Calculated properties

crystal, symmetry, case, method, remark, result
gas-phase dissociative electron attachment e⁻ + HfF4(py) → HfF3(py)⁻ (rearranged) + F, -, py: pyridine, ωB97M-V//ωB97X-D3(BJ), not checked against measurements, 0 K thermochemical threshold energy 5.02 eV
Zr5Sb3Se, P6_3/mcm, r²SCAN geometry, LAK + Boltzmann transport with a constant mean free path, the same calculation in r2SCAN missed its lab check, apparent carrier concentration from the magnitude of the mean Hall coefficient at 295 K 6.52 ×10²² cm⁻³; μ_H(295 K) per nm of mean free path 0.459 cm²/(V s)
C2H5 adsorbed on Pt(111), -, surface cell area 1.29 nm², rev-vdW-DF2, -, "work function for an areal density of 4.7 adsorbates per nm² 4.52 eV; Δq_Bader per adsorbate (mean, negative for electron gain) at 4.7 nm⁻² -0.01 e; work function for an areal density of 5.4 adsorbates per nm² 4.46 eV; Δq_Bader per adsorbate (mean, negative for electron gain) at 5.4 nm⁻² -0.02 e; work function for an areal density of 6.2 adsorbates per nm² 4.34 eV; Δq_Bader per adsorbate (mean, negative for electron gain) at 6.2 nm⁻² -0.02 e"
antiparallel PtS2/HfS2 heterobilayer with AbC AcB stacking (PtS2 on top), -, "site order bottom to top, uppercase = anion, coherently strained layers", r²SCAN+rVV10, not checked against measurements, valence band edge E_v relative to the upper vacuum level (at fractional position 0.25 along the line from Γ to K) -6.522 eV; layer-projected weight of the valence band maximum (VBM) on layer 1 from the bottom 20 %; layer-projected weight of the valence band maximum (VBM) on layer 2 from the bottom 80 %; conduction band minimum at M relative to the top vacuum level -5.240 eV; CBM weight on layer 1 from the bottom 99 %; CBM weight on layer 2 from the bottom 1 %
the reaction C2H6* → 2 CH3* on Si-terminated tetragonal MoSi2(112), -, -, RPBE//rev-vdW-DF2, "the reactant is unbound in this method, so this means little", "intrinsic activation energy of the surface step, from the adsorbed reactant 2.07 eV"
reduced-density amorphous InGaZnO4 (ρ = 5.24 g cm⁻³), -, "O atom (bonded to 1 In and 2 Ga; 2.79 Å from the defect) at interstitial H (charge -1; as H on metal; nearest metals Ga at 1.5 Å, Ga at 2.8 Å, Zn at 3.0 Å, Ga at 3.1 Å and Zn at 3.7 Å)", r2SCAN, "not checked against measurements; a learned potential made the glass; usually not the lowest form at this charge; without the cell's charged background, about 0.2 eV higher per unit of positive charge; with the core hole its sign may differ", "O 1s binding energy shift in the initial-state approximation, relative to the O mean in the pristine film -0.15 eV; initial-state O 1s core-level binding energy shift relative to the same atom in the defect-free structure -0.13 eV"
"Cu/TaC(100) (single adatom, bare surface)", -, -, rev-vdW-DF2, the same calculation in r2SCAN+rVV10 missed its lab check on barriers, "surface migration energy by the hopping mechanism, easiest direction 0.159 eV"
gas-phase dissociation SnH(NMe2) → SnH + NMe2, -, -, CCSD(T)//ωB97X-D3(BJ), not checked against measurements, bond dissociation energy at 0 K 2.79 eV